Simulation summary

Calculations on SrCd$_2$MnF$_8$ (I$\bar{4}$) with r²SCAN with spin–orbit coupling yield a magneto-crystalline anisotropy energy density K$_{MCA}$ of -0.0082 MJ/m³, an anisotropy energy E$_{ani}$ of -0.0084 meV per magnetic atom and a spin part of the magnetisation of 0.36 T.